DFT results

Task: estimate the r2SCAN result for P_O in fluorite AmO2 (sublattice concentration 1/16).
Answer: substitution energy 7.21 eV

Task: estimate the PET-OMat-S (machine-learned potential) result for S_Se in Y5NiSe4 (I4/m) (sublattice concentration 1/12).
Answer: substitution energy -0.36 eV

Q: What does PBEsol give for Sn_Al in CoPtNiAl (Cm) (sublattice concentration 1/9)?
A: The substitution energy is 1.70 eV.

Task: estimate the LDA result for Ta_Hf in HfPdSi (Pnma) (sublattice concentration 1/16) (remark: doubtful: it includes the strain energy of another functional's geometry).
Answer: substitution energy 1.12 eV

Task: estimate the MACE-MPA-0 (machine-learned potential) result for Se_Ag in tetragonal AgGaS2 (sublattice concentration 1/8).
Answer: substitution energy 1.64 eV

Task: estimate the PBEsol result for Be_P in Ag3PSe4 (Pmn21) (sublattice concentration 1/4).
Answer: substitution energy 0.04 eV

Task: estimate the vdW-DF-C09 result for Sc_Ca in CaPdF4 (I4/mcm) (sublattice concentration 1/4) (remark: doubtful: it includes the strain energy of another functional's geometry).
Answer: substitution energy -0.50 eV

Task: estimate the HSE06 result for Sn substituting for In (site 1 of 4) in In8P7As (Pmmm) (1 in 16).
Answer: substitution energy 0.02 eV

Q: What does r2SCAN give for Cu_In in YInO3 (P63cm) (sublattice concentration 1/6)?
A: The substitution energy is 3.55 eV.

Task: estimate the PBEsol result for Al_Ge (4-fold site) in Y2Co4GaGe3 (C222) (sublattice concentration 1/9).
Answer: substitution energy 0.25 eV

Q: What does r2SCAN+D3(BJ) give for Lu substituting for W in 2H-WS2 (P63/mmc) (1 in 8)?
A: The substitution energy is 0.71 eV.

Task: estimate the rVV10 result for Te_S in GeS2 (P42/nmc) (sublattice concentration 1/16).
Answer: substitution energy 0.96 eV